At the GGA-PBEsol level, a (0001) thin film of TiCo3 (roughly 8 Å in thickness, outermost Ti sites occupied by Pt) (remark: doubtful) shows a net moment of 1.0 μB/atom.

At the LDA level, a (001) film of Pb2RuBiO6 (about 8 Å thick (on the ordered crystal's own axes)) (remark: not the ground state) shows a net moment of 0.3 μB/atom.